At the DFT-r2SCAN level, LaMg₃Ni₂ [#12] shows an optical reflectivity R at 450 nm of 61 %, an optical reflectivity R at 550 nm of 63 %, an optical reflectivity R at 633 nm of 61 % and an optical reflectivity R at 650 nm of 60 %. According to DFT-r2SCAN, CoPt6Zn [P4/mmm] has an optical reflectivity R at 450 nm of 64 %, an optical reflectivity R at 550 nm of 68 %, an optical reflectivity R at 633 nm of 71 % and an optical reflectivity R at 650 nm of 71 %. According to DFT-r2SCAN, CaCo₂SiB [#107] has an optical reflectivity R at 450 nm of 37 %, an optical reflectivity R at 550 nm of 41 %, an optical reflectivity R at 633 nm of 43 % and an optical reflectivity R at 650 nm of 44 %. At the DFT-r2SCAN level, BaRhInSn [#160] shows an optical reflectivity R at 450 nm of 33 %, an optical reflectivity R at 550 nm of 49 %, an optical reflectivity R at 633 nm of 51 % and an optical reflectivity R at 650 nm of 51 %. At the DFT-r2SCAN level, La₃Pd₂Cu [#123] shows an optical reflectivity R at 450 nm of 48 %, an optical reflectivity R at 550 nm of 48 %, an optical reflectivity R at 633 nm of 47 % and an optical reflectivity R at 650 nm of 46 %. At the DFT-r2SCAN level, Sc₂HfAg [#123] shows an optical reflectivity R at 450 nm of 47 %, an optical reflectivity R at 550 nm of 53 %, an optical reflectivity R at 633 nm of 61 % and an optical reflectivity R at 650 nm of 60 %. According to DFT-r2SCAN, La₃Pt₅Si [#74] has an optical reflectivity R at 450 nm of 49 %, an optical reflectivity R at 550 nm of 51 %, an optical reflectivity R at 633 nm of 52 % and an optical reflectivity R at 650 nm of 53 %. According to DFT-r2SCAN, HfIr [#63] has an optical reflectivity R at 450 nm of 44 %, an optical reflectivity R at 550 nm of 49 %, an optical reflectivity R at 633 nm of 52 % and an optical reflectivity R at 650 nm of 52 %. According to DFT-r2SCAN, Ti₄ZnGeC₂ [#187] has an optical reflectivity R at 450 nm of 47 %, an optical reflectivity R at 550 nm of 47 %, an optical reflectivity R at 633 nm of 53 % and an optical reflectivity R at 650 nm of 54 %. At the DFT-r2SCAN level, ordered Ba₀.₅Ca₀.₅Pd₂In [#187] shows an optical reflectivity R at 450 nm of 41 %, an optical reflectivity R at 550 nm of 52 %, an optical reflectivity R at 633 nm of 52 % and an optical reflectivity R at 650 nm of 54 %. According to DFT-r2SCAN, LaRuGa3 [Pm-3m] has an optical reflectivity R at 450 nm of 50 %, an optical reflectivity R at 550 nm of 54 %, an optical reflectivity R at 633 nm of 53 % and an optical reflectivity R at 650 nm of 52 %. According to DFT-r2SCAN, LaNiIr [#187] has an optical reflectivity R at 450 nm of 60 %, an optical reflectivity R at 550 nm of 55 %, an optical reflectivity R at 633 nm of 60 % and an optical reflectivity R at 650 nm of 61 %. According to DFT-r2SCAN, Zn₅Ga₂Al₄ [#12] has an optical reflectivity R at 450 nm of 82 %, an optical reflectivity R at 550 nm of 83 %, an optical reflectivity R at 633 nm of 83 % and an optical reflectivity R at 650 nm of 82 %. According to DFT-r2SCAN, Ag₇Au₂ [#189] has an optical reflectivity R at 450 nm of 75 %, an optical reflectivity R at 550 nm of 92 %, an optical reflectivity R at 633 nm of 94 % and an optical reflectivity R at 650 nm of 94 %. According to DFT-r2SCAN, CaMoNiP2 [I-4m2] has an optical reflectivity R at 450 nm of 39 %, an optical reflectivity R at 550 nm of 50 %, an optical reflectivity R at 633 nm of 46 % and an optical reflectivity R at 650 nm of 46 %. According to DFT-r2SCAN, Hf4InAlN2 [P-6m2] has an optical reflectivity R at 450 nm of 56 %, an optical reflectivity R at 550 nm of 47 %, an optical reflectivity R at 633 nm of 50 % and an optical reflectivity R at 650 nm of 50 %. At the r²SCAN+rVV10 level, LiSn₂Br₆ [#58] shows an optical reflectivity R at 450 nm of 19 %, an optical reflectivity R at 550 nm of 17 %, an optical reflectivity R at 633 nm of 15 % and an optical reflectivity R at 650 nm of 15 %. According to DFT-r2SCAN, Ag₅Au₇ [#12] has an optical reflectivity R at 450 nm of 39 %, an optical reflectivity R at 550 nm of 87 %, an optical reflectivity R at 633 nm of 93 % and an optical reflectivity R at 650 nm of 93 %. According to DFT-r2SCAN, Ba₂Au₅Ga₄ [#69] has an optical reflectivity R at 450 nm of 57 %, an optical reflectivity R at 550 nm of 57 %, an optical reflectivity R at 633 nm of 62 % and an optical reflectivity R at 650 nm of 63 %. According to DFT-r2SCAN, ScMg₅ [#65] has an optical reflectivity R at 450 nm of 67 %, an optical reflectivity R at 550 nm of 68 %, an optical reflectivity R at 633 nm of 67 % and an optical reflectivity R at 650 nm of 67 %. At the DFT-r2SCAN level, Ca₅Au₄ [#14] shows an optical reflectivity R at 450 nm of 62 %, an optical reflectivity R at 550 nm of 73 %, an optical reflectivity R at 633 nm of 71 % and an optical reflectivity R at 650 nm of 71 %. At the DFT-r2SCAN level, MnFeAl₂ [#139] shows an optical reflectivity R at 450 nm of 50 %, an optical reflectivity R at 550 nm of 52 %, an optical reflectivity R at 633 nm of 54 % and an optical reflectivity R at 650 nm of 54 %. According to DFT-r2SCAN, ZrCo2Si2 [I4/mmm] has an optical reflectivity R at 450 nm of 42 %, an optical reflectivity R at 550 nm of 45 %, an optical reflectivity R at 633 nm of 48 % and an optical reflectivity R at 650 nm of 49 %. At the DFT-r2SCAN level, Zr₆AuBi [#200] shows an optical reflectivity R at 450 nm of 57 %, an optical reflectivity R at 550 nm of 60 %, an optical reflectivity R at 633 nm of 71 % and an optical reflectivity R at 650 nm of 72 %.